First-principles data

When a neutral missing carbon atom (next to 3 Hf and 3 Ta) in Hf₂Ta₃VC₆ (#12) (36-site supercell, all Δμ = 0 relative to the elemental phases) is calculated with r²SCAN+rVV10+SOC (remark: doubtful: it includes the strain energy of another functional's geometry), the formation energy is 1.09 eV.
When a bismuth-for-arsenic substitution (site 4 of 4) in Zr₇As₄ (#2) (sublattice concentration 1/16) is calculated with r2SCAN, the density of states within about 0.4 eV of the Fermi level is 0.627 states/eV per atom.